With r²SCAN+rVV10, we obtain for a surface F atom (bonded to Si, and to Hf of the adsorbate; level with the adsorbate-free surface's top heavy atom) beside intact adsorbed HfCl4 on β-Si3N4(0001):F,NH (6.0 and 6.0 nm⁻²) (coverage 0.67 × 10¹⁴ cm⁻²) a bond length F-Si of 1.63 Å and a bond length F-Hf (to the adsorbate) of 2.39 Å.

With transition-state theory on rev-vdW-DF2//r²SCAN+rVV10, we obtain for the reaction SiH2Cl2(g) → SiHCl2* + H* (dissociative adsorption; SiHCl2 goes to the B atom and H to the Ge atom) at the two atoms of one dimer (bare Ge and bare B) on clean Ge(001)-2×1 (2.56 nm² cell) (remark: r2SCAN+rVV10 missed its lab check on barriers; a higher saddle may lie on the way; one fragment hasn't reached its own site; the saddle covers only a later part of the step) a log10 of the rate of crossing the barrier in s⁻¹ (from the gas at 1 Torr, per free site, 300 °C) of 4.0, a log10 of the rate of crossing the barrier in s⁻¹ (from the gas at 1 Torr, per free site, 400 °C) of 3.6, a log10 of the rate of crossing the barrier in s⁻¹ (from the gas at 1 Torr, per free site, 500 °C) of 3.4, a log10 of the rate constant of crossing the barrier in s⁻¹ (from the start of the path, 300 °C) of 9.9, a log10 of the rate constant of crossing the barrier in s⁻¹ (from the start of the path, 400 °C) of 10.3 and a log10 of the rate constant of crossing the barrier in s⁻¹ (from the start of the path, 500 °C) of 10.7.

Calculations on a Zn atom (bonded to 4 O; 2.27 Å from the defect) at an O vacancy (charge +2; the missing O was bonded to 5 Zn; nearest metals Zn at 2.3 Å, Zn at 2.3 Å, Zn at 2.4 Å, Zn at 2.6 Å and Zn at 2.7 Å) in Ga-Zn-O in the amorphous phase (Ga:Zn at. ratio 1:5) with HSE06 on r²SCAN geometries (remark: such values missed their lab check; a learned potential made the glass; includes a lasting rearrangement of the glass; the sign means little, as η is near 1) yield a quadrupole coupling C_Q of ⁶⁷Zn of -14.1 MHz.

With CCSD(T)//ωB97X-D3(BJ), we obtain for gaseous ZnMe(NC4H8) (name: methyl(pyrrolidino)zinc) (remark: not checked against measurements; the ion is at best metastable) an adiabatic electron affinity of -0.29 eV and an anion vertical detachment energy of 0.65 eV.